Calculated properties

Calculations on SnAg₂SrSi (I4mm) with PBEsol yield a volume of 22 Å³ per atom.